Calculated properties

Task: estimate the PBEsol result for the band of the O-H stretch of weakly hydrogen-bonded OH bonded to Si (the higher in wavenumber of 2 such; one mode per cell) at the reacting site before the step O-SiMe3* + Sn(NMe2)4 → O-Sn(NMe2)3* + SiMe3(NMe2) (earlier: SiMe3(NMe2) binds at O-H and loses NMe2 as HNMe2) on alpha-cristobalite SiO2 (101) surface carrying 4.9 × 10¹⁴ single silanols/cm² (1.6 nm² supercell) (remark: such values missed their lab check in r2SCAN+rVV10).
Answer: ν̃_harm 3602 cm^-1